Calculated properties

Within PBE0-D3(BJ)/SMD//B3LYP-D4, aqueous-phase Si–F scission of SiF3-F by H3PO4 (3 additional explicit water molecules, 1 M etchant, associative mechanism) (remark: this method missed its lab check) is found to have a Gibbs energy of the reactant complex relative to the separated reactants (25 °C) of 31.6 kJ/mol, a Gibbs energy of the first transition state relative to the separated reactants (Si-O forms and H transfer, 25 °C) of 39.3 kJ/mol, a Gibbs energy of the first intermediate relative to the separated reactants (adduct, 25 °C) of -10.7 kJ/mol, a Gibbs energy of the second transition state relative to the separated reactants (Si-O forms, 25 °C) of 9.3 kJ/mol, a Gibbs energy of the second intermediate relative to the separated reactants (adduct, 25 °C) of -12.9 kJ/mol and a Gibbs energy of the third transition state relative to the separated reactants (Si-F breaks and H transfer, 25 °C) of 40.4 kJ/mol. Within r2SCAN-D4/SMD//B3LYP-D4, aqueous-phase acidic hydrolysis of the silicon–nitrogen bond by H3O⁺ in silicon nitride modeled as the Si(NH2)3-NHSiH3 cluster (3 additional explicit water molecules, 1 M etchant, associative mechanism) (remark: this method missed its lab check) is found to have a Gibbs energy of the reactant complex relative to the separated reactants (25 °C) of -26.7 kJ/mol, a Gibbs energy of the first transition state relative to the separated reactants (Si-O forms, 25 °C) of -4.4 kJ/mol, a Gibbs energy of the first intermediate relative to the separated reactants (adduct, 25 °C) of -25.6 kJ/mol, a Gibbs energy of the second transition state relative to the separated reactants (3 H transfers, 25 °C) of -16.6 kJ/mol, a Gibbs energy of the second intermediate relative to the separated reactants (adduct, 25 °C) of -80.4 kJ/mol and a Gibbs energy of the third transition state relative to the separated reactants (Si-O forms, 25 °C) of -25.7 kJ/mol. the aqueous cleavage of the Si-O bond of Si(CH2Cl)(OH)2-OSiH3 (a cluster model of a low-k film or a silane's monolayer) by OH⁻ (3 additional explicit water molecules, 1 M etchant, associative mechanism) was studied in PBE0-D3(BJ)/SMD//B3LYP-D4 (remark: this method missed its lab check), where its Gibbs energy of the reactant complex relative to the separated reactants (25 °C) equals -13.7 kJ/mol, its Gibbs energy of the first transition state relative to the separated reactants (Si-O forms and H transfer, 25 °C) equals 45.9 kJ/mol, its Gibbs energy of the intermediate relative to the separated reactants (adduct, 25 °C) equals 14.1 kJ/mol, its Gibbs energy of the second transition state relative to the separated reactants (Si-O breaks, 25 °C) equals 34.5 kJ/mol and its Gibbs energy of the product complex relative to the separated reactants (25 °C) equals -19.2 kJ/mol. Within LC-ωPBE-D3(BJ)/SMD//B3LYP-D4, the aqueous cleavage of the Zn-O bond of Zn(OH)(H2O)2-OZn(OH)(H2O)2 (a cluster model of an oxide of In, Ga, Zn or Sn, such as IGZO or ITO) by Cl⁻ (3 further explicit waters, etchant at 1 mol/L, a path on which the metal first binds the new group) (remark: this method missed its lab check; includes the metal's uptake of water; the metal may hold too few waters; forms with a further bridge, which can be much lower, were left out) is found to have a Gibbs energy of the reactant complex relative to the separated reactants (25 °C) of -4.1 kJ/mol, a Gibbs energy of the first transition state relative to the separated reactants (Zn-Cl forms, 25 °C) of 9.7 kJ/mol, a Gibbs energy of the intermediate relative to the separated reactants (with the bond whole and a new group other than water on the metal, 25 °C) of -29.7 kJ/mol, a Gibbs energy of the second transition state relative to the separated reactants (Zn-O breaks and H transfer, 25 °C) of 13.0 kJ/mol and a Gibbs energy of the product complex relative to the separated reactants (25 °C) of -18.1 kJ/mol. Within ωB97M-V/C-PCM//B3LYP-D4, the HF2⁻-induced splitting of the Si–N bond of the water-solvated silicon nitride cluster Si(NHSiH3)(OH)2-NHSiH3 (3 additional explicit water molecules, 1 M etchant, associative mechanism) (remark: this method missed its lab check) is found to have a Gibbs energy of the reactant complex relative to the separated reactants (25 °C) of 11.6 kJ/mol, a Gibbs energy of the first transition state relative to the separated reactants (Si-F forms, 25 °C) of 62.8 kJ/mol, a Gibbs energy of the intermediate relative to the separated reactants (adduct, 25 °C) of 11.7 kJ/mol, a Gibbs energy of the second transition state relative to the separated reactants (Si-N breaks, 25 °C) of 13.8 kJ/mol and a Gibbs energy of the product complex relative to the separated reactants (25 °C) of -11.8 kJ/mol. Within DLPNO-CCSD(T)/CBS//B3LYP-D4 plus ωB97M-V/SMD solvation, the aqueous oxidation of the Si-Si bond of SiH2(OH)-SiH2PH2 (a cluster model of phosphorus-doped silicon) by HO2⁻ (stepwise oxidative pathway, 1 M etchant, 3 added explicit waters) (remark: this method missed its lab check) is found to have a Gibbs energy of the reactant complex relative to the separated reactants (25 °C) of -14.4 kJ/mol, a Gibbs energy of the first transition state relative to the separated reactants (Si-O forms, 25 °C) of 22.5 kJ/mol, a Gibbs energy of the intermediate relative to the separated reactants (adduct, 25 °C) of -2.2 kJ/mol, a Gibbs energy of the second transition state relative to the separated reactants (Si-O forms, Si-Si breaks, O-O breaks and H transfer, 25 °C) of 5.2 kJ/mol and a Gibbs energy of the product complex relative to the separated reactants (25 °C) of -552.8 kJ/mol. the combined attack of HF(aq) and H3O⁺(aq) that cleaves the Si–N bond in silicon nitride modeled as the cluster Si(NH2)F2-N(SiH3)2 (associative mechanism, 3 additional explicit waters, preformed etchant complex at 1 mol/L) was studied in LC-ωPBE-D3(BJ)/SMD//B3LYP-D4 (remark: this method missed its lab check), where its Gibbs energy of the reactant complex relative to the separated reactants (25 °C) equals 17.3 kJ/mol, its Gibbs energy of the first transition state relative to the separated reactants (Si-F forms and H transfer, 25 °C) equals 20.6 kJ/mol, its Gibbs energy of the first intermediate relative to the separated reactants (adduct, 25 °C) equals -33.6 kJ/mol, its Gibbs energy of the second transition state relative to the separated reactants (Si-O forms, 25 °C) equals -13.6 kJ/mol, its Gibbs energy of the second intermediate relative to the separated reactants (adduct, 25 °C) equals -31.7 kJ/mol and its Gibbs energy of the third transition state relative to the separated reactants (H transfer, 25 °C) equals -22.4 kJ/mol. the aqueous cleavage of the Si-O bond of Si(OH)F2-OSiH3 (a cluster model of SiO2) by OH⁻ (3 further explicit waters, etchant at 1 mol/L, associative path) was studied in PBE0-D3(BJ)/SMD//B3LYP-D4 (remark: this method missed its lab check), where its Gibbs energy of the reactant complex relative to the separated reactants (25 °C) equals -35.8 kJ/mol, its Gibbs energy of the first transition state relative to the separated reactants (Si-O forms and 2 H transfers, 25 °C) equals 19.4 kJ/mol, its Gibbs energy of the intermediate relative to the separated reactants (adduct, 25 °C) equals -48.9 kJ/mol, its Gibbs energy of the second transition state relative to the separated reactants (Si-O breaks, 25 °C) equals 5.4 kJ/mol and its Gibbs energy of the product complex relative to the separated reactants (25 °C) equals -42.2 kJ/mol. aqueous-phase scission of the indium–oxygen bond in In(OH)2(H2O)-OIn(OH)2(H2O) (a molecular model for In2O3) by HF (plus 3 explicit H2O, etchant conc. 1 M, route beginning with attachment of the incoming group to the metal) was studied in LC-ωPBE-D3(BJ)/SMD//B3LYP-D4 (remark: this method missed its lab check; includes the metal's uptake of water; the metal may hold too few waters; forms with a further bridge, which can be much lower, were left out), where its Gibbs energy of the reactant complex relative to the separated reactants (25 °C) equals -60.8 kJ/mol, its Gibbs energy of the first transition state relative to the separated reactants (In-F forms, 25 °C) equals -23.6 kJ/mol, its Gibbs energy of the intermediate relative to the separated reactants (with the bond whole and a new group other than water on the metal, 25 °C) equals -80.6 kJ/mol, its Gibbs energy of the second transition state relative to the separated reactants (In-O breaks, 25 °C) equals -26.9 kJ/mol and its Gibbs energy of the product complex relative to the separated reactants (25 °C) equals -41.7 kJ/mol. Within ωB97M-V/C-PCM//B3LYP-D4, the aqueous cleavage of the Ga-O bond of Ga(OH)2(H2O)-OSn(OH)3 (a cluster model of an oxide of In, Ga, Zn or Sn, such as IGZO or ITO) by HF2⁻ (3 further explicit waters, etchant at 1 mol/L, a path on which the metal first binds the new group) (remark: this method missed its lab check; includes the metal's uptake of water; the metal may hold too few waters; forms with a further bridge, which can be much lower, were left out) is found to have a Gibbs energy of the reactant complex relative to the separated reactants (25 °C) of -71.3 kJ/mol, a Gibbs energy of the first transition state relative to the separated reactants (Ga-F forms and H transfer, 25 °C) of -68.3 kJ/mol, a Gibbs energy of the intermediate relative to the separated reactants (with the bond whole and a new group other than water on the metal, 25 °C) of -95.5 kJ/mol, a Gibbs energy of the second transition state relative to the separated reactants (Ga-O breaks, 25 °C) of -74.5 kJ/mol and a Gibbs energy of the product complex relative to the separated reactants (25 °C) of -104.8 kJ/mol. acid hydrolysis of the Si–O bond in the SiO2 cluster model SiF3-OSi(OH)2F by aqueous H3O⁺ (3 additional explicit water molecules, 1 M etchant, associative mechanism) was studied in PBE0-D3(BJ)/SMD//B3LYP-D4 (remark: this method missed its lab check; probably too high, as the hydronium must stay beside the bond), where its Gibbs energy of the reactant complex relative to the separated reactants (25 °C) equals 29.2 kJ/mol, its Gibbs energy of the first transition state relative to the separated reactants (Si-O forms and H transfer, 25 °C) equals 53.2 kJ/mol, its Gibbs energy of the first intermediate relative to the separated reactants (adduct, 25 °C) equals 39.6 kJ/mol, its Gibbs energy of the second transition state relative to the separated reactants (2 H transfers, 25 °C) equals 53.0 kJ/mol, its Gibbs energy of the second intermediate relative to the separated reactants (adduct, 25 °C) equals 53.0 kJ/mol and its Gibbs energy of the third intermediate relative to the separated reactants (adduct, 25 °C) equals 65.1 kJ/mol. Within ωB97M-V/SMD//B3LYP-D4, F⁻-induced Si–Ge bond scission in the SiGe model cluster SiH(GeH3)2-GeH3 in water (3 additional explicit water molecules, 1 M etchant, associative mechanism) (remark: this method missed its lab check) is found to have a Gibbs energy of the reactant complex relative to the separated reactants (25 °C) of 36.8 kJ/mol, a Gibbs energy of the first transition state relative to the separated reactants (Si-F forms, 25 °C) of 69.3 kJ/mol, a Gibbs energy of the first intermediate relative to the separated reactants (adduct, 25 °C) of 53.2 kJ/mol, a Gibbs energy of the second intermediate relative to the separated reactants (with the bond broken and a new group on the center, 25 °C) of 75.6 kJ/mol, a Gibbs energy of the third transition state relative to the separated reactants (Si-O forms and H transfer, 25 °C) of 93.3 kJ/mol and a Gibbs energy of the product complex relative to the separated reactants (25 °C) of -5.3 kJ/mol.